(11-20)-oriented Al2 Ga1 Sb3 surface (P3m1), 6.5 Å film / PET-OMat-S (machine-learned potential) / surface energy 0.52 J/m2
NaCl-type SrTe / r²SCAN / lattice constant a 6.703 Å / density 4.747 g/cm³ / mean distance to the nearest neighbour 3.351 Å / shortest distance between two atoms 3.351 Å [observed: a = 6.66 Å (NaCl type, 298 K), density = 4.83 g/cm³ (rock-salt)]
Al2AsSb (R3m), (11-20) surface, 8.4 Å film / PBEsol / surface energy 0.63 J/m2
NaLiTaNbO6 (R3) / PBEsol / elastic constant C33 228.2 GPa / elastic constant C44 63.05 GPa / highest zone-centre vibration of the computed cell 908.4 cm⁻¹ / energy of mixing from NaLiNb2O6 and NaLiTa2O6 in the R3 structure 1.700 meV/atom / Poisson's ratio (Hill average) 0.250 / longitudinal speed of sound in a polycrystal 5.992 km/s
corundum-type Ga<sub>2</sub>O<sub>3</sub>, point defect Gd<sub>Ga</sub>, 1 in 16 / HSE06 / calculated widest gap near the Fermi level 4.361 eV / calculated gap between filled and empty levels 4.361 eV / net spin moment of the cell 7 μB / largest spin moment on one atom 6.837 μB [observed: undoped Ga2O3 (α, corundum, R-3c): band gap = 5.1 eV]
Ge1 Li1 Na1 S4 Sr1 (I-4) / LDA / volume 20.9 Å³/atom
Al2 In2 N3 P1 (Pmm2), point defect Zn<sub>Al</sub> (next to 2 N), 1 in 8 / PBEsol / substitution energy 1.26 eV
Li4AlTaO6 (Amm2), (010) surface, 5.2 Å film / PBEsol / electron affinity 1.99 eV
Ir2 P1, thin film exposing the (111) face, about 10 Å thick, with Co for the outermost Ir / PBE / mean distance to the nearest neighbour 2.369 Å / height between the outermost atoms 7.376 Å / distance from a replaced site to the nearest atom of the rest of the film 2.335 Å
(110)-oriented 3C-AlN surface, 7.7 Å film / r²SCAN / calculated band gap 2.81 eV [observed: bulk AlN (zinc blende, F-43m): band gap = 5.34 eV (indirect)]
NbW2CrP2 (P4mm), Ti substituting for Nb, 1 in 4 / r²SCAN / density of states within about 0.4 eV of the Fermi level 0.460 states/eV per atom
MgHgSeTe (P3m1), neutral Se-on-Te antisite, 36-atom cell / r2SCANh / calculated widest gap near the Fermi level 0.851 eV / calculated gap between filled and empty levels 0.851 eV
Sn2S2SeTe (P3m1), neutral Te vacancy, 24-atom cell / PBE+D3(BJ) / mean outward shift of the defect site's first shell of neighbours -0.100 Å / largest shift of a host atom 0.371 Å
ScVTe10 (Amm2), sheet, 1 layer / LDA (remark: doubtful) / density of states within about 0.2 eV of the Fermi level 0.400 states/eV per atom
Mo1 Ta1 W2 (C2/c) / WC (remark: doubtful) / density of states within about 0.2 eV of the Fermi level 0.400 states/eV per atom
rock-salt LaSe, point defect N<sub>i</sub><sup>0</sup>, 32-atom cell / LDA / largest shift of a host atom 0.338 Å